DFT results

rev-vdW-DF2//PBE0-D3(BJ) run on the gas-phase reaction cyclo[C(CH3)(SiH3)CHCHCHCH] → cyclo[C(SiH3)CHCHCHCH] + CH3 (remark: not checked against measurements) finished: ΔH_rxn at 298 K = 298.8 kJ/mol
r2SCAN molecular dynamics run on initially bare Si(100), with buckled dimers (p(2×2)), then modified (added HF: 6.8 per nm²), recoil ejection of F from the surface, kick along the outward normal to the F atom, which has 1 F-Si bond to the surface and is outermost, 1.18 nm² cell at 0 K (remark: not checked against measurements) finished: estimated final outward KE of ejected F following a recoil of 8.629 eV = 0.11 eV, estimated final outward KE of ejected F following a recoil of 9.716 eV = 1.66 eV
r2SCAN run on amorphous Ga-Zn oxide (Ga:Zn = 5:1), Ga atom (neighbours O at 1.83, 1.87, 1.90 and 1.91 Å; nearest metal Ga at 2.91 Å; 1.85 Å from the defect) at an O vacancy (charge +1; the missing O was bonded to 3 Ga; nearest metals Ga at 1.7 Å, Ga at 1.9 Å, Ga at 2.1 Å, Ga at 2.8 Å and Zn at 3.1 Å) (remark: a learned potential made the glass; this form is never the stable one in HSE06) finished: s-projected atomic spin population (PAW sphere) = 0.012 electrons, p-orbital spin population in the atom's PAW sphere = 0.020 electrons, d-orbital spin population in the atom's PAW sphere = 0.013 electrons
rev-vdW-DF2 run on elementary step Mo(CH₂CHCCH₂)* + * → Mo* + CH₂CHCCH₂* on Mo(110) (remark: this method puts whole depositions too far uphill; a bond is so stretched that an adsorbate may be little more than its pieces) finished: reaction energy with each species adsorbed separately = -0.35 eV